DFT results

GGA-PBEsol predicts that In2GaScN4 (I-4) (+1.6% biaxial strain in the (100) plane) has an atomic volume of 14 A^3/atom. GGA-PBEsol predicts that Ga3AlP4 (Cm) (+2% biaxial strain in the (010) plane) has an atomic volume of 21 A^3/atom.